Within r2SCAN+D3(BJ), CdTiO3 (R3c) (constrained to the MgTiO3 lattice) is found to have a frequency of the lowest Γ-point optical mode (negative values denote imaginary frequencies) of 100.1 cm^-1, a mean clamped-ion dielectric constant of 5.882, a static refractive index n(0) averaged over directions of 2.425 and an optical birefringence (extraordinary minus ordinary) of -0.011.
CuTiSn (P63mc) was studied in r²SCAN, where its frequency of the lowest Γ-point optical mode (negative values denote imaginary frequencies) equals 83.02 cm^-1.
IrPtSi (F-43m) was studied in vdW-DF3-opt2, where its frequency of the lowest Γ-point optical mode (negative values denote imaginary frequencies) equals 183.4 cm^-1.
Rb3CuI2 (Immm) (under biaxial strain of +0.5% in the (001) plane) was studied in LDA+U, where its frequency of the lowest Γ-point optical mode (negative values denote imaginary frequencies) equals 33.17 cm^-1.
CdZnSeTe (I212121) (at 8 GPa) was studied in Stillinger-Weber (force field), where its frequency of the lowest Γ-point optical mode (negative values denote imaginary frequencies) equals 94.91 cm^-1.
ZnTlF6 (P-1) (constrained to the HgTlF6 lattice) was studied in rVV10, where its frequency of the lowest Γ-point optical mode (negative values denote imaginary frequencies) equals 76.30 cm^-1.
Within HSE, W2RhCu (I4/mmm) is found to have a frequency of the lowest Γ-point optical mode (negative values denote imaginary frequencies) of 109.2 cm^-1.
Si2ZrTiO8 (Cmm2) was studied in GGA-PBEsol, where its frequency of the lowest Γ-point optical mode (negative values denote imaginary frequencies) equals -85.08 cm^-1.
Within HSE, Ti2Rh2Co3Ni (Fmmm) (uniaxial strain ε = +2.4% along [001]) is found to have a frequency of the lowest Γ-point optical mode (negative values denote imaginary frequencies) of 107.6 cm^-1.
La2GaTe (P4/mmm) was studied in GGA-PBEsol, where its frequency of the lowest Γ-point optical mode (negative values denote imaginary frequencies) equals 56.83 cm^-1.
Ga2AlBP4 (R3m) was studied in GFN1-xTB (tight binding), where its frequency of the lowest Γ-point optical mode (negative values denote imaginary frequencies) equals 59.57 cm^-1.
Pb3Sn2S3Se2 (R3m) was studied in PET-MAD-S 1.6 (machine-learned potential), where its frequency of the lowest Γ-point optical mode (negative values denote imaginary frequencies) equals 24.69 cm^-1.
HfZrTa2Ge2 (I4mm) was studied in GGA-PBEsol, where its frequency of the lowest Γ-point optical mode (negative values denote imaginary frequencies) equals 99.54 cm^-1.
AgZnScSe3 (Cm) (constrained to the AgZnGaSe3 lattice) was studied in MACE-MPA-0 (machine-learned potential), where its frequency of the lowest Γ-point optical mode (negative values denote imaginary frequencies) equals 26.17 cm^-1.
Within LDA, Cs3Au2Cl (Immm) is found to have a frequency of the lowest Γ-point optical mode (negative values denote imaginary frequencies) of 23.55 cm^-1.
rock-salt ZrN (Fm-3m) (+6.75% shear strain between [001] and [110]) was studied in HISS, where its frequency of the lowest Γ-point optical mode (negative values denote imaginary frequencies) equals 515.7 cm^-1.